DFT results

RuAl(110)-supported Ta_2 cluster (bare support), most stable cluster geometry obtained, surface reaction not included / RPBE (remark: the same calculation in r2SCAN+rVV10 missed its lab check) / binding energy per atom against isolated adatoms (positive if bound): -0.29 eV / energy to detach one atom as an isolated adatom: -0.59 eV / energy per atom relative to the bulk metal: 1.05 eV / binding energy per atom against free atoms (positive if bound): 6.42 eV
a 4-atom Bi cluster on hydroxylated α-Al2O3(0001), with 15.3 bridging OH per nm², lowest form found, unreacted with the surface / DFT-PBEsol (remark: the same calculation in r2SCAN+rVV10 missed its lab check) / binding energy per atom against isolated adatoms (positive if bound): 2.04 eV / energy to detach one atom as an isolated adatom: 3.28 eV / binding energy per atom against free atoms (positive if bound): 2.49 eV / energy to split into adsorbed clusters of 2 and 2 atoms: 2.99 eV
GaN(10-10)-supported Zn_6 cluster (bare support), most stable cluster geometry obtained, surface reaction not included / DFT-PBEsol (remark: the same calculation in r2SCAN+rVV10 missed its lab check; a larger cell may hold a lower, longer shape) / binding energy per atom against isolated adatoms (positive if bound): 0.24 eV / energy to detach one atom as an isolated adatom: 0.03 eV / energy per atom relative to the bulk metal: 0.32 eV / binding energy per atom against free atoms (positive if bound): 1.26 eV / energy to split into adsorbed clusters of 4 and 2 atoms: 0.75 eV / energy to split into adsorbed clusters of 3 and 3 atoms: 1.03 eV
Bi_6 cluster on monolayer MoSe2, most stable cluster geometry obtained, surface reaction not included / rev-vdW-DF2 (remark: the same calculation in r2SCAN+rVV10 missed its lab check) / binding energy per atom against isolated adatoms (positive if bound): 1.97 eV / energy to detach one atom as an isolated adatom: 2.36 eV / binding energy per atom against free atoms (positive if bound): 2.38 eV / energy to split into adsorbed clusters of 4 and 2 atoms: 1.23 eV / energy to split into adsorbed clusters of 3 and 3 atoms: 2.27 eV